First-principles data

With PBE with independent particles and HSE06's gap, at 589 nm, we obtain for dipotassium ditelluride (space group P63/mmc) (gap: HSE06, wavelength: 589, thickness: 500) an index of refraction n for 589 nm light of 2.49 and a birefringence Δn at 589 nm of 1.277. Calculations on NbKO2 (space group P63/mmc) (gap: HSE06, wavelength: 589, thickness: 500) with r²SCAN with independent particles and HSE06's gap, at 589 nm yield an index of refraction n for 589 nm light of 3.17 and a birefringence Δn at 589 nm of 1.381. With r²SCAN+rVV10 with independent particles and HSE06's gap, at 589 nm, we obtain for cubic K2TeCl6 (space group Fm-3m) (gap: HSE06, wavelength: 589, thickness: 500) an index of refraction n for 589 nm light of 2.11 and a birefringence Δn at 589 nm of 0.000. Calculations on TlSbSe2 (space group R3m) (gap: HSE06, wavelength: 589, thickness: 500) with r²SCAN with independent particles and HSE06's gap, at 589 nm yield an index of refraction n for 589 nm light of 5.37 and a birefringence Δn at 589 nm of 0.274. With r²SCAN with independent particles and HSE06's gap, at 589 nm, we obtain for TaCu3Te2Se2 (space group Cmm2) (gap: HSE06, wavelength: 589, thickness: 500) an index of refraction n for 589 nm light of 3.17 and a birefringence Δn at 589 nm of 0.169. With r²SCAN with independent particles and HSE06's gap, at 589 nm, we obtain for LuAl3O6 (space group R3) an index of refraction n for 589 nm light of 1.84.